First-principles data

With r2SCAN+U, we obtain for NaCuRhCl<sub>6</sub> [C2/c, No. 15] a nearest neighbours (Cu–Cl) of 2.30 Å, a nearest neighbours (Rh–Cl) of 2.33 Å and a nearest neighbours (Na–Cl) of 2.76 Å.

With r2SCAN meta-GGA, we obtain for K<sub>2</sub>SrTh<sub>2</sub>Mo<sub>6</sub>O<sub>24</sub> [P-1, No. 2] a nearest neighbours (Mo–O) of 1.72 Å, a nearest neighbours (Th–O) of 2.27 Å, a nearest neighbours (Sr–O) of 2.49 Å and a nearest neighbours (K–O) of 2.61 Å.

Calculations on Y3NiAg2In3 [P-62m] with r2SCAN meta-GGA yield a nearest neighbours (Ni–In) of 2.71 Å, a nearest neighbours (Ag–In) of 2.95 Å and a nearest neighbours (Y–Ag) of 3.05 Å.

Calculations on Hf<sub>3</sub>Pd<sub>2</sub>Cu<sub>2</sub>As<sub>4</sub> [Pm, No. 6] with r2SCAN meta-GGA yield a nearest neighbours (Cu–As) of 2.39 Å, a nearest neighbours (Pd–As) of 2.49 Å and a nearest neighbours (Hf–As) of 2.63 Å.

With r2SCAN meta-GGA, we obtain for SrMgSi<sub>2</sub> [Pnma, No. 62] a nearest neighbours (Si–Si) of 2.42 Å, a nearest neighbours (Mg–Si) of 2.71 Å and a nearest neighbours (Sr–Si) of 3.22 Å.

Calculations on YPtB<sub>4</sub> [I4/mmm, No. 139] with r2SCAN meta-GGA yield a nearest neighbours (B–B) of 1.68 Å, a nearest neighbours (Pt–B) of 2.21 Å and a nearest neighbours (Y–B) of 2.85 Å.

With r2SCAN meta-GGA, we obtain for LaPd<sub>5</sub>Ag<sub>2</sub> [I4/mmm, No. 139] a nearest neighbours (Pd–Ag) of 2.80 Å, a nearest neighbours (La–Pd) of 2.93 Å and a nearest neighbours (Pd–Pd) of 2.93 Å.

With r2SCAN meta-GGA, we obtain for LaAcSn<sub>6</sub> [P4/mmm, No. 123] a nearest neighbours (La–Sn) of 3.39 Å, a nearest neighbours (Sn–Sn) of 3.39 Å and a nearest neighbours (Ac–Sn) of 3.44 Å.

Calculations on RhZn<sub>3</sub> [Pmmn, No. 59] with r2SCAN meta-GGA yield a nearest neighbours (Zn–Zn) of 2.59 Å and a nearest neighbours (Rh–Zn) of 2.60 Å.

Calculations on Ta<sub>4</sub>WS<sub>8</sub> [P6<sub>3</sub>/mmc, No. 194] with r2SCAN meta-GGA yield a nearest neighbours (Ta–S) of 2.44 Å and a nearest neighbours (W–S) of 2.45 Å.

With r2SCAN+rVV10, we obtain for U<sub>2</sub>VSe<sub>6</sub> [C2/m, No. 12] a nearest neighbours (V–Se) of 2.55 Å and a nearest neighbours (U–Se) of 2.71 Å.

With r2SCAN meta-GGA, we obtain for NiMnTe<sub>6</sub> [R-3, No. 148] a nearest neighbours (Ni–Te) of 2.59 Å and a nearest neighbours (Mn–Te) of 2.74 Å.

With r2SCAN meta-GGA, we obtain for MnNi<sub>5</sub> [P-62m, No. 189] a nearest neighbours (Ni–Ni) of 2.46 Å and a nearest neighbours (Mn–Ni) of 2.51 Å.

With r2SCAN meta-GGA, we obtain for YSiSe<sub>3</sub> [P2<sub>1</sub>/c, No. 14] a nearest neighbours (Si–Se) of 2.26 Å and a nearest neighbours (Y–Se) of 2.89 Å.

Calculations on RbFe3P3O8F6 [C2/c] with r2SCAN+U yield a nearest neighbours (P–O) of 1.48 Å, a nearest neighbours (P–F) of 1.56 Å, a nearest neighbours (Fe–O) of 2.00 Å, a nearest neighbours (Fe–F) of 2.02 Å and a nearest neighbours (Rb–O) of 2.94 Å.

Calculations on PdAg2Au8 [C2/m] with r2SCAN meta-GGA yield a nearest neighbours (Au–Au) of 2.87 Å, a nearest neighbours (Pd–Au) of 2.87 Å and a nearest neighbours (Ag–Au) of 2.88 Å.

With r2SCAN meta-GGA, we obtain for Mg<sub>4</sub>RhGe [C2/c, No. 15] a nearest neighbours (Mg–Rh) of 2.61 Å and a nearest neighbours (Mg–Ge) of 2.74 Å.

With r2SCAN+rVV10, we obtain for Pb<sub>3</sub>SnBr<sub>6</sub>Cl<sub>2</sub> [C2/m, No. 12] a nearest neighbours (Pb–Cl) of 2.90 Å and a nearest neighbours (Sn–Br) of 2.97 Å.

Calculations on C<sub>22</sub>H<sub>18</sub>CuN<sub>10</sub>O<sub>14</sub>S<sub>4</sub> [P-1, No. 2] with r2SCAN+rVV10 yield a nearest neighbours (Cu–O) of 1.96 Å.

Calculations on HfCrSi [P4/nmm, No. 129] with r2SCAN meta-GGA yield a nearest neighbours (Cr–Si) of 2.55 Å and a nearest neighbours (Hf–Si) of 2.72 Å.

With r2SCAN meta-GGA, we obtain for BaCuAgGe<sub>2</sub> [I-4m2, No. 119] a nearest neighbours (Ge–Ge) of 2.60 Å, a nearest neighbours (Ag–Ge) of 2.62 Å, a nearest neighbours (Cu–Ge) of 2.62 Å and a nearest neighbours (Ba–Ge) of 3.46 Å.

With r2SCAN meta-GGA, we obtain for ordered Cs<sub>0.75</sub>Li<sub>0.25</sub>Sn [Cmcm, No. 63] a nearest neighbours (Sn–Sn) of 2.90 Å, a nearest neighbours (Li–Sn) of 2.92 Å and a nearest neighbours (Cs–Sn) of 3.85 Å.

Calculations on Hf3PdAl3Ge2 [P-62m] with r2SCAN meta-GGA yield a nearest neighbours (Pd–Al) of 2.54 Å, a nearest neighbours (Al–Ge) of 2.62 Å and a nearest neighbours (Hf–Pd) of 2.75 Å.

Calculations on ordered Cs<sub>0.5</sub>Na<sub>0.5</sub>TlBr<sub>4</sub> [I-4, No. 82] with r2SCAN+rVV10 yield a nearest neighbours (Tl–Br) of 2.60 Å, a nearest neighbours (Na–Br) of 3.16 Å and a nearest neighbours (Cs–Br) of 3.46 Å.